First-principles data

DFT (r2SCAN) gives MgGa₂SiO₆ [P2₁/c] a ρ of 4.66 g/cm3 and a cohesive energy (E_coh) of 5.47 eV per atom. diffusion Monte Carlo on cohesion (with LDA's fixed nodes, against r2SCAN) gives SrScSiBO₆ [P2₁/c] a diffusion Monte Carlo correction to the cohesive energy of -0.03 eV per atom. hybrid DFT (HSE06) gives BaMgTe₂ [Fdd2] a calculated direct band gap of 2.93 eV and a ρ of 4.55 g/cm3. DFT (r2SCAN) predicts that PmUSn₃ [Pmma] (remark: 4f moments left out) has a magnetic moment per atom of 0.00 μB/atom. the RPA on formation and cohesion (on r2SCAN's orbitals) predicts that V2CrB6 [P6/mmm] has a RPA-calculated E_form of -0.59 eV per atom. r2SCAN+rVV10 predicts that Sb₄Te₃ [P3̄m1] has an E_f of -0.09 eV per atom. DFT (r2SCAN) gives ordered Hg₀.₂₅Cd₀.₇₅Te [P4̄3m] an optical dielectric constant calculated with r2SCAN of 8.77. r2SCAN+rVV10 predicts that the (01-18) surface of BaIn2Sn2Sb2 [R-3m] has a surface energy of 0.63 J m⁻². DFT (r2SCAN) predicts that Cu₂IrO₅ [Cmmm] (remark: the magnetic order is undecided) has a magnetic moment per atom of 0.00 μB/atom. DFT (r2SCAN) gives CoPd5Pb2Bi2Se4 [P2/m] a magnetic moment per atom of 0.00 μB/atom. r2SCAN+rVV10 gives CoGaSn₂Sb₃ [P1] a ρ of 6.52 g/cm3, a formation energy with respect to competing phases of 69 meV atom⁻¹ and a total density of states (TDOS) at E_F of 0.21 per eV per atom. DFT (PBEsol) predicts that half-Heusler MgCuSb has a calculated energy gap of 0.00 eV. hybrid DFT (HSE06) predicts that ScOsO₄ [P2/c] has a calculated energy gap of 2.40 eV. DFT (r2SCAN) predicts that TiIrCu₂ [Pnma] has an atomic volume of 13.2 Å³ per atom. DFT (r2SCAN) gives Tc₂ZnSi₃ [P4/nmm] a calculated energy gap of 0.00 eV. r2SCAN+rVV10 gives TbSn3Bi5 [P2/m] (no spin) an E_f of -0.21 eV per atom.